Calculated properties

Task: estimate the r2SCAN on HSE06 geometries result for a pair made of substitutional boron on the aluminum site and substitutional boron on the aluminum site (BAl–BAl) in AlN (charge -1, spin 1/2, about C1 symmetry, nucleus: Al with 4 N at 1.88 to 2.01 Å, 3.18 Å from the atom with the most spin) (remark: this charge is never the stable one; the isotropic part lacks core polarization).
Answer: ²⁷Al isotropic hyperfine coupling constant 86.4 MHz and b(²⁷Al) = (A_∥ − A_iso)/2 3.10 MHz

Q: What does r2SCAN on HSE06 geometries give for interstitial Co in α-Al2O3 in R-3c (charge +1, spin 1, about S6 symmetry, nucleus: Al with 6 O at 1.84 to 1.97 Å, 3.68 Å from the atom with the most spin, mean of 6 alike) (remark: the isotropic part lacks core polarization)?
A: The ²⁷Al isotropic hyperfine coupling constant is 2.38 MHz and the b(²⁷Al) = (A_∥ − A_iso)/2 is 0.50 MHz.

Q: What does PBEsol on HSE06 geometries give for Al on Hf's site next to W on Hf's site in HfZrO4 in Pc (polar orthorhombic phase, Hf and Zr in alternate (001) planes, charge -2, spin 3/2, about C1 symmetry, nucleus: Al with 6 O at 1.87 to 2.12 Å, part of the defect, 3.71 Å from the atom with the most spin) (remark: the isotropic part lacks core polarization)?
A: The ²⁷Al isotropic hyperfine coupling constant is 2.15 MHz and the b(²⁷Al) = (A_∥ − A_iso)/2 is 0.44 MHz.

Q: What does DD-PBE0 on HSE06 geometries give for a pair made of substitutional aluminum on the zirconium site and substitutional tantalum on the zirconium site (AlZr–TaZr) in monoclinic ZrO2 in P21/c (charge -1, spin 1/2, about C1 symmetry, nucleus: Al with 6 O at 1.86 to 2.12 Å, part of the defect, 3.77 Å from the atom with the most spin) (remark: the isotropic part lacks core polarization)?
A: The ²⁷Al isotropic hyperfine coupling constant is 2.90 MHz and the b(²⁷Al) = (A_∥ − A_iso)/2 is 0.41 MHz.

Q: What does r2SCAN on HSE06 geometries give for a pair made of substitutional aluminum on the silicon site and substitutional vanadium on the silicon site in 4H-SiC (4H polytype, charge -1, spin 1/2, on the hexagonal site of Si and the quasi-cubic site of Si, about Cs symmetry, nucleus: Al with 4 C at 1.97 to 2.00 Å, part of the defect, 3.09 Å from the atom with the most spin) (remark: the isotropic part lacks core polarization)?
A: The ²⁷Al isotropic hyperfine coupling constant is -2.17 MHz and the b(²⁷Al) = (A_∥ − A_iso)/2 is -0.82 MHz.

Task: estimate the PBEsol on HSE06 geometries result for a pair made of substitutional aluminum on the hafnium site and substitutional tantalum on the hafnium site (AlHf–TaHf) in o-HfO2 in Pca21 (charge +1, spin 1/2, about C1 symmetry, nucleus: Al with 6 O at 1.91 to 1.99 Å, part of the defect, 1.95 Å from the atom with the most spin) (remark: the electron may be partly the host's own; the isotropic part lacks core polarization).
Answer: ²⁷Al isotropic hyperfine coupling constant -22.6 MHz and b(²⁷Al) = (A_∥ − A_iso)/2 0.66 MHz